Calculated properties

the reaction (CH3)2NNH2* → N(CH3)2* + NH2* on Ru(0001) precovered with 1.3 hfac per nm² (1.59 nm² cell, hfac: hexafluoroacetylacetonate) was studied in rev-vdW-DF2 (remark: this method missed its lab check on clean surfaces' barriers; the clean surface's cell may differ in width), where its transition-state energy relative to that on the clean surface, both referenced to the gas phase equals -0.44 eV.